DFT results

- Mn substituting for Al at the (101)[010] symmetric tilt grain boundary in θ-CuAl2, 1.08 solute atoms per nm²: PBEsol (remark: not checked against measurements; a lower structure of the clean boundary exists) most-stable-site segregation energy, bulk CuAl2 same-site reference, negative when bound -0.06 eV